formula & case & method & result \\
\hline
clean (0001) facet of Ru & reaction Hf(NMe2)4 → C8H23HfN4* + H* (by C-H scission; Hf(NMe2)4 = tetrakis(dimethylamido)hafnium) at a full inhibitor layer of benzaldehyde (bound by benzaldehyde → C7H5O* + ½ H2; 2.5 per nm²), less one molecule per cell,, 1.57 nm² supercell & r²SCAN+rVV10 & reacting C-H distance at the transition state 1.48 Å; reacting H-Ru distance at the transition state 1.72 Å; reacting C-Ru distance at the transition state 2.33 Å \\
clean (110) facet of W & reaction Mo(cht)(CO)3 → C10H7MoO3* + H* (by C-H scission; Mo(cht)(CO)3 = tricarbonyl(cycloheptatriene)molybdenum) at a full inhibitor layer of aniline (bound by aniline → C6H6N* + ½ H2; 2.0 per nm²), 1.48 nm² supercell & r²SCAN+rVV10 & reacting C-H distance at the transition state 1.49 Å; reacting H-W distance at the transition state 1.84 Å; reacting C-W distance at the transition state 2.50 Å \\